Calculated properties

| formula | symmetry | system | theory | result |
|---|---|---|---|---|
| (001) HfTi$_{2}$N$_{2}$ surface | Immm | outermost layer half a plane of Hf, subsurface N | r2SCAN | surface energy γ 2.63 J m⁻² |
| (331) Hf$_{5}$N$_{2}$ surface | C2/c | outermost layer half a plane of Hf$_{5}$N$_{2}$, subsurface Hf$_{5}$N$_{2}$ | r2SCAN | outward relaxation of surface N atoms relative to the slab center -0.15 Å |
| alpha-SnSe | Pnma | neutral Se vacancy, Se-rich | r2SCAN+rVV10 | unrelaxed defect formation energy 2.81 eV; change in total magnetization 0.0 Bohr magnetons |
| h-BN | P63/mmc | Mg on B's site | HSE06 | net spin magnetic moment m$_{s}$ at defect charge +1 2 Bohr magnetons; net spin magnetic moment m$_{s}$ at defect charge 0 1 Bohr magnetons; net spin magnetic moment m$_{s}$ at defect charge -1 0 Bohr magnetons |
| (0001) LaSi$_{10}$ surface | P6$_{3}$/mmc | outermost layer LaSi$_{10}$, subsurface LaSi$_{10}$ | r2SCAN | work function 4.20 eV |
| Ca2CrSbO6 | P21/c | (010) surface, ending in 2 O over Ca | r2SCAN+U | E$_{SS}$ − E$_{V}$ (filled surface states) 0.73 eV; surface LUMO depth below the bulk conduction band minimum 0.49 eV; mean of the two principal surface stresses (tension positive) 0.4 N/m |
| (110) C15 ZrFe$_{2}$ surface | Fd$\bar{3}$m | outermost layer ZrFe, subsurface Fe and, on the other side, outermost layer Fe, subsurface ZrFe | r2SCAN | mean specific surface energy 2.48 J m⁻²; average of the principal surface stresses (mean of both faces, tension positive) 1.5 N/m |
| (01$\bar{1}$2) Chevrel phase YbMo$_{6}$Se$_{8}$ surface | - | outermost layer Se, subsurface half a plane of Se and Mo | r2SCAN | mean of the two principal surface stresses (tension positive) 0.7 N/m |
| (110) K$_{2}$HgO$_{2}$ surface | I4/mmm | outermost layer K$_{2}$HgO$_{2}$, subsurface K$_{2}$HgO$_{2}$ | r2SCAN | outward relaxation of surface K atoms relative to the slab center -0.01 Å; outward relaxation of surface Hg atoms relative to the slab center -0.04 Å; outward relaxation of surface O atoms relative to the slab center -0.05 Å |
| K$_{4}$GeSe$_{4}$ | P$\bar{4}$3n | point defect $\mathrm{N_{Se}}$, site 8e at 0.4 0.4 0.4 | r2SCAN+rVV10 with HSE06 band edges | zero-phonon energy for hole capture at a centre of charge -1 1.89 eV; reorganisation energy λ for hole capture by a centre of charge -1 0.77 eV; ⟨ħω⟩ (h⁺ capture, initial q = -1) 32 meV; lower bound on the Huang–Rhys factor S for hole capture in charge state -1 23.6; classical NMP hole-capture barrier (initial charge state -1) 0.41 eV; PL peak position for radiative hole capture by the -1 charge state 1.13 eV |
| Fe5Co6Al | Immm | (100) surface, ending in Fe5Co6Al over Fe5Co6Al | r2SCAN | mean of the two principal surface stresses (tension positive) 2.3 N/m |
| (01$\bar{1}$2) ScInTe$_{2}$ surface | R3m | outermost layer Te, subsurface Sc, Te and In | r2SCAN+rVV10 | work function 4.92 eV |